Simulation summary

CaSi2 (R-3m), off-center N on Si's site, the 6c Si site whose nearest neighbor is Si at 2.43 Å
functional: r²SCAN
remark: not checked against measurements; a host atom left its site as it relaxed
E_f − E_f,min for N sites, Ca-rich limit bounded by zero native defect formation energy: 1.79 eV
E_f − E_f,min for N sites, Si-rich limit bounded by zero native defect formation energy: 3.19 eV
formation energy relative to the most stable N site, at the midpoint of the chemical potential range: 2.49 eV

the aqueous cleavage of the Si-N bond of Si(OH)3-NHSiH3 (a cluster model of silicon nitride) by water (helped by H3PO4), 3 further explicit waters, etchant at 1 mol/L, associative path
functional: r2SCAN-D4/SMD//B3LYP-D4
remark: this method missed its lab check; in ωB97M-V/SMD it lies below a neighboring minimum, so is no barrier from that side
ΔG(separated reactants → TS2) at 25 °C (H transfer): 12.4 kJ mol⁻¹

bare Ir(111), surface Ir atom (bonded to 9 Ir, and to Cl of the adsorbate; level with the adsorbate-free surface's top heavy atom; one of 4 alike) beside reacted MoOCl4 (split into Cl3MoO (on Ir) and Cl (on Ir)), coverage 0.98 per nm²
functional: r2SCAN on r2SCAN+rVV10 geometries
remark: other products may be lower
Q_Bader of Ir (ground state): 0.05 e
final-state partial charge on Ir from Bader analysis, including the charge of the core hole: -0.11 e
initial-state Ir 4f7/2 CLS range over like atoms (max − min): 0.11 eV

gas-phase dissociative ionization e⁻ + SnH2(NCMe) → SnH(NCMe) + H⁺ + 2 e⁻, NCMe: acetonitrile
functional: B2GP-PLYP-D3(BJ)//ωB97X-D3(BJ)
remark: not checked against measurements
thermochemical threshold at 0 K: 16.19 eV

decomposition of surface-bound MoO2Br2 to surface-bound MoOBr2 and O on Mo(110) with 7.1 coadsorbed CH3 per nm², surface cell area 1.12 nm²
functional: RPBE//rev-vdW-DF2
Ea from the adsorbed reactant: 0.87 eV
ETS relative to the gas-phase reactant: 0.40 eV
coverage-induced shift of the transition-state energy from its clean-surface value, both relative to the gas phase: 3.37 eV

ferroelectric orthorhombic HfO2, N(O)–V(O) complex, most favourable atomic arrangement for each defect charge
functional: HSE
remark: the supercell may bias an open shell's anisotropy; a charge isn't stable at this strain; not checked against measurements
CTL (+1/0) referenced to the valence band edge, +2% in-plane biaxial strain on (001): 4.057 eV

gaseous Ba(OH)2, name: dihydroxobarium
functional: ωB97M-V without VV10//ωB97X-D3(BJ)
total dipole moment: 4.23 D

the reaction CN* → C* + N* on Si-terminated NiSi2(111)
functional: harmonic transition-state theory on rev-vdW-DF2
remark: this method missed its lab check on barriers; the surface itself rearranges; a much lower path may exist
log10(kf/s⁻¹) at 200 °C: -18.1
log10(kf/s⁻¹) at 300 °C: -13.0
log10(kf/s⁻¹) at 400 °C: -9.4

Cl⁻ production by DEA to gas-phase ZnCl(NH2) with Zn(NH2) as the neutral fragment
functional: PBE0-D3(BJ)//ωB97X-D3(BJ)
remark: not checked against measurements
thermochemical threshold at 0 K: 1.01 eV

AlN (P63mc), wurtzite structure, in shear on (11-22) along [-1-123], other stresses relaxed
functional: r²SCAN
true shear stress at a shear strain of 1.4%: 1.99 GPa
true shear stress at a shear strain of 3.5%: 4.96 GPa
true shear stress at a shear strain of 7%: 9.69 GPa
true shear stress at a shear strain of 10.5%: 13.9 GPa
true shear stress at a shear strain of 14%: 17.5 GPa
true shear stress at a shear strain of 17.5%: 20.1 GPa

reaction cyclo[C(CF3)CHC(CF3)OSiO]* → SiOC(CF3)(CHC(CF3)(O))* on Rh(211)
functional: harmonic transition-state theory on RPBE//rev-vdW-DF2
log10(kf/s⁻¹) at 200 °C: 8.9
log10(kf/s⁻¹) at 300 °C: 9.6
log10(kf/s⁻¹) at 400 °C: 10.1
log10 kb(300 °C) in s⁻¹, backward reaction: 10.5

180° domain wall lying on (10-10) in R3c LiNbO3, X DW, +3% biaxial strain ⊥ Ps
functional: r2SCAN+rVV10
mean bond length dav of Li away from the domain wall: 2.194 Å
mean bond length dav of Nb away from the domain wall: 2.012 Å
Li mean bond length (domain wall): 2.220 Å
Nb mean bond length (domain wall): 2.002 Å
mean lithium bond length at the transition state of the moving domain wall: 2.203 Å
mean niobium bond length at the transition state of the moving domain wall: 1.998 Å

oxygen vacancy (V_O) in amorphous indium gallium zinc oxide with In:Ga:Zn = 1:1:4, 156-atom supercell, sample 5, EF at the CBM, referenced to ½O2
functional: HISS
remark: a learned potential made the glass; not checked against measurements; corrected for the glass's own relaxation
min. E_f over sites (charge state +2): 3.15 eV

ZrO2:Bi (Pca2₁, 12.5% cation-site substitution, 3.12% of O sites vacant for charge balance), fully relaxed, single Zr28Bi4O62 SQS
functional: GGA-PBEsol
average clamped static dielectric constant: 29.8
static dielectric constant for E ∥ a (long axis), clamped cell: 25.0
static relative permittivity εr along the b axis at constant strain: 30.8
static dielectric tensor component ε33 at fixed strain, with 3 along the polar axis c: 33.7

process InBr2(g) + e⁻ → InBr(g) + Br⁺(g) + 2e⁻
functional: CCSD(T)//ωB97X-D3(BJ)
remark: not checked against measurements
thermochemical threshold at 0 K: 13.02 eV

Ru(0001) surface with a 1/4 ML p(2×2) oxygen adlayer in hcp hollow sites, Ru atom (in C8H10O2Ru; bonded to 6 C, and to 2 Ru of the surface) of the adsorbed product of the step Ru(dmbd)(CO)3 → Ru(dmbd)(CO)2* + CO* (dmbd = 2,3-dimethylbutadiene), surface coverage 0.99 nm⁻²
functional: PBEsol ΔSCF on r2SCAN+rVV10 geometries
remark: its lab check passed, but had no case like this; the product may have lower forms; less sure for a transition metal in a compound
Ru 3d5/2 core-level binding energy (CLBE, Fermi-level reference, aligned to one measured peak): 279.99 eV
ruthenium 3d5/2 core-electron binding energy shift (ΔCEBE) from the same level in the substrate: 0.00 eV